the reaction CH3CNC* + O* → CH2CNC* + OH* on Ru(10-15) / harmonic transition-state theory on optB88-vdW//rev-vdW-DF2 (remark: the same calculation in rev-vdW-DF2 missed its lab check on barriers) / lg(k_f/s⁻¹) at 200 °C, site-normalised, unit coverages -3.6 / lg(k_f/s⁻¹) at 300 °C, site-normalised, unit coverages -0.8 / lg(k_f/s⁻¹) at 400 °C, site-normalised, unit coverages 1.3 / log10 of the reverse rate constant in s⁻¹ at 300 °C, per site at unit coverages 2.6
reaction Mo((CH3)3CN)2(N(CH3)2)2* + H* → Mo((CH3)3CN)2(N(CH3)2)* + HN(CH3)2* on Mo(321) / harmonic transition-state theory on RPBE//rev-vdW-DF2 (remark: only an estimate, as no saddle converged) / lg(k_f/s⁻¹) at 200 °C, site-normalised, unit coverages -11.2 / lg(k_f/s⁻¹) at 300 °C, site-normalised, unit coverages -7.1 / lg(k_f/s⁻¹) at 400 °C, site-normalised, unit coverages -4.3 / log10 of the reverse rate constant in s⁻¹ at 300 °C, per site at unit coverages -20.9
CH3OH* fragmentation step giving CH3* + OH* on an Rh(211) slab / harmonic transition-state theory on r2SCAN+rVV10//rev-vdW-DF2 (remark: the same calculation in rev-vdW-DF2 missed its lab check on barriers; a lower path, on which other bonds change too, may exist; the slab's lower magnetic state isn't used) / decadic logarithm of the forward rate coefficient in s⁻¹ at 200 °C -1.6 / decadic logarithm of the forward rate coefficient in s⁻¹ at 300 °C 0.9 / decadic logarithm of the forward rate coefficient in s⁻¹ at 400 °C 2.7 / log10 of the reverse rate constant in s⁻¹ at 300 °C, per site at unit coverages -8.8 / log10 γ at 300 °C, γ = reaction probability per gas-surface collision -6.8